Calculations on the (100) surface of ScNiSn [Pnma] (6.6 Å film) with HSE06 yield a calculated band gap Eg of 0.00 eV.
Calculations on Si substituting for Al in Ti3ZnAl [C2/c] (1 in 6) with r2SCAN yield a D(E) averaged from about 0.4 eV below to about 0.4 eV above EF of 0.907 states/eV per atom.
With r2SCAN, we obtain for the Pd-Sn-Pb compound Pd7SnPb7 [Pm] an average distance between Pb and its 5 nearest neighbours of 2.869 Å.
Calculations on the Al_Cu (q = 0) defect in Ru-Cu-Al compound Ru2CuAl3 [P4/mmm] (24-atom cell) with HSE06 yield a D(E) averaged from about 0.4 eV below to about 0.4 eV above EF of 0.219 states/eV per atom.